According to r2SCAN meta-GGA, Co₂HfSi₂ (I4/mmm, tetragonal) (+0.8% biaxial strain in the (001) plane) has an electronic DOS in a window of about ±0.2 eV centered on the Fermi energy of 0.466 states/eV per atom.

According to MS2, KLaHfBiO₆ (F-43m, cubic) has an electronic DOS in a window of about ±0.2 eV centered on the Fermi energy of 0.211 states/eV per atom.

According to DFT (PBE), NiCu₂Zn (P4/mmm, tetragonal) has an electronic DOS in a window of about ±0.2 eV centered on the Fermi energy of 0.295 states/eV per atom and a ⟨v_F⟩ of 6.125 10⁵ m/s.

According to DFT (PBEsol), ordered Cd₀.₅Hg₀.₅O (P4/mmm, tetragonal) (+1.6% biaxial strain in the (001) plane) has an electronic DOS in a window of about ±0.2 eV centered on the Fermi energy of 0.160 states/eV per atom and a ⟨v_F⟩ of 3.807 10⁵ m/s.

According to DFT (PBE), ZrMoC (P31m, trigonal) has an electronic DOS in a window of about ±0.2 eV centered on the Fermi energy of 0.615 states/eV per atom.

At the WC level, ThFe₂ (Fd-3m, cubic) (no spin) shows an electronic DOS in a window of about ±0.2 eV centered on the Fermi energy of 1.871 states/eV per atom.

At the r2SCAN meta-GGA level, NiAg (R-3m) (remark: doubtful) shows an electronic DOS in a window of about ±0.2 eV centered on the Fermi energy of 0.891 states/eV per atom and an electron spin polarization in an energy window around E_F of -64.58 %.

According to vdW-DF2, CrNbS₂Se₂ (P2/m, monoclinic) has an electronic DOS in a window of about ±0.2 eV centered on the Fermi energy of 0.370 states/eV per atom, an electron spin polarization in an energy window around E_F of 16.92 % and a largest on-site spin moment of 2.657 μ_B.

At the PBE+SOC level, CdSiSb₂ (P4/mmm, tetragonal) shows an electronic DOS in a window of about ±0.2 eV centered on the Fermi energy of 0.469 states/eV per atom.

According to DFT (PBE), Hf2VMoN4 (P4mm) (remark: not the ground state) has an electronic DOS in a window of about ±0.2 eV centered on the Fermi energy of 0.591 states/eV per atom, an electron spin polarization in an energy window around E_F of 15.35 % and a largest on-site spin moment of 1.295 μ_B.

According to WC, VW₃ (Cmmm, orthorhombic) (+1% biaxial strain in the (001) plane) has an electronic DOS in a window of about ±0.2 eV centered on the Fermi energy of 0.482 states/eV per atom.

At the PBE+rVV10L level, ordered Sn₀.₅Ge₀.₅ (Imm2, orthorhombic) (-0.5% biaxial strain in the (001) plane) shows an electronic DOS in a window of about ±0.2 eV centered on the Fermi energy of 0.059 states/eV per atom.

At the DFT (PBE) level, Ni₃AgAl₄ (Cmmm, orthorhombic) (-1.5% biaxial strain in the (001) plane) shows an electronic DOS in a window of about ±0.2 eV centered on the Fermi energy of 0.335 states/eV per atom.

According to r2SCAN meta-GGA, AuCuSn₂ (Imm2, orthorhombic) (+3% biaxial strain in the (100) plane) has an electronic DOS in a window of about ±0.2 eV centered on the Fermi energy of 0.343 states/eV per atom.

At the LAK level, HfCrN₂ (P-6m2, hexagonal) shows an electronic DOS in a window of about ±0.2 eV centered on the Fermi energy of 0.259 states/eV per atom, an electron spin polarization in an energy window around E_F of 62.99 % and a largest on-site spin moment of 2.656 μ_B.

According to r2SCAN meta-GGA, TaSi₄C₅ (R3m, rhombohedral) has an electronic DOS in a window of about ±0.2 eV centered on the Fermi energy of 0.240 states/eV per atom.

At the DFT (PBEsol) level, NiCu (P-6m2, hexagonal) (-1% biaxial strain in the (0001) plane) (remark: doubtful) shows an electronic DOS in a window of about ±0.2 eV centered on the Fermi energy of 1.231 states/eV per atom, an E_strained − E_unstrained of 3.018 meV per atom and a mean in-plane stress (negative in compression) of -4.303 GPa.

According to r2SCAN meta-GGA, Au (Im-3m, cubic) has an electronic DOS in a window of about ±0.2 eV centered on the Fermi energy of 0.272 states/eV per atom, a ⟨v_F⟩ of 14.63 10⁵ m/s, an elastic modulus C11 of 143.6 GPa, an elastic modulus C12 of 153.5 GPa and an elastic modulus C44 of 54.63 GPa.

According to DFT-LDA, Sn₂PbSi₅ (Pm, monoclinic) has an electronic DOS in a window of about ±0.2 eV centered on the Fermi energy of 0.040 states/eV per atom.

At the DFT (PBE) level, a two-dimensional (2D) nanosheet of FeI₂ (-2.4% biaxial strain in its plane) shows an electronic DOS in a window of about ±0.2 eV centered on the Fermi energy of 1.000 states/eV per atom, an electron spin polarization in an energy window around E_F of -99.43 %, a largest on-site spin moment of 3.430 μ_B, an E_strained − E_unstrained of 7.252 meV per atom and an average in-plane stress (tensile positive) of -1.110 N/m.

At the DFT (PBE) level, BaNaP₆ (Cm, monoclinic) shows an electronic DOS in a window of about ±0.2 eV centered on the Fermi energy of 0.188 states/eV per atom.

At the DFT-LDA level, SiWO4 (Cmmm) (on the lattice of SiGeO4) (remark: doubtful) shows an electronic DOS in a window of about ±0.2 eV centered on the Fermi energy of 0.305 states/eV per atom.

At the DFT (PBE) level, Sc₂YN₃ (P-3m1, trigonal) (on the lattice of Sc2InN3) shows an electronic DOS in a window of about ±0.2 eV centered on the Fermi energy of 0.027 states/eV per atom.

According to r2SCAN meta-GGA, Ga-I has an electronic DOS in a window of about ±0.2 eV centered on the Fermi energy of 0.182 states/eV per atom.

According to vdW-DF-cx, CrSe₂ (P-3m1, trigonal) (-3% biaxial strain in the (0001) plane) has an electronic DOS in a window of about ±0.2 eV centered on the Fermi energy of 0.586 states/eV per atom, a ⟨v_F⟩ of 3.465 10⁵ m/s, an electron spin polarization in an energy window around E_F of 75.44 % and a largest on-site spin moment of 2.398 μ_B.

According to DFT-LDA, PbSiSb₂ (R3m, rhombohedral) (at 1 GPa) (remark: doubtful: the k-mesh, or the interpolation on it, may be too coarse) has an electronic DOS in a window of about ±0.2 eV centered on the Fermi energy of 0.356 states/eV per atom.

According to DFT-LDA, Ge₂ScGaTe₅ (P3m1, trigonal) has an electronic DOS in a window of about ±0.2 eV centered on the Fermi energy of 0.409 states/eV per atom.

According to MS2, Cu3Au-type Pt₃Mn (on the lattice of Pt3Zn) has an electronic DOS in a window of about ±0.2 eV centered on the Fermi energy of 0.712 states/eV per atom, an electron spin polarization in an energy window around E_F of 22.13 % and a largest on-site spin moment of 3.793 μ_B. When unstrained Pt3Mn (Cu3Au type, Pm-3m) is measured, the ordered moment is 3.64 μB (for Mn).

According to r2SCAN meta-GGA, Ba6ZrSnO2 (P4/mmm) (+2% uniaxial strain along [001]) has an electronic DOS in a window of about ±0.2 eV centered on the Fermi energy of 1.140 states/eV per atom.

At the DFT (PBE) level, cubic perovskite CaMoO₃ (Pm-3m, cubic) (at 3 GPa) shows an electronic DOS in a window of about ±0.2 eV centered on the Fermi energy of 0.361 states/eV per atom.

At the DFT (PBE) level, MoReSe₄ (P-6m2, hexagonal) (at 4.5 GPa) shows an electronic DOS in a window of about ±0.2 eV centered on the Fermi energy of 0.501 states/eV per atom.

At the MS2 level, RuIr (P4/mmm, tetragonal) shows an electronic DOS in a window of about ±0.2 eV centered on the Fermi energy of 0.910 states/eV per atom and a ⟨v_F⟩ of 6.823 10⁵ m/s.